DFT results

Li6Cl2IBr3 (space group P1)
functional: r2SCAN
calculated bandgap: 5.18 eV

Nb8Sn intermetallic (space group Fmmm)
functional: r²SCAN+D3(BJ)
calculated bandgap: 0.00 eV

barium yttrium sulfide BaY2S3 (space group P-3m1)
functional: SCAN
calculated bandgap: 0.00 eV

chromium boride CrB4 (space group Immm), -0.8% (001) biaxial strain
functional: vdW-DF3-opt1
calculated bandgap: 0.00 eV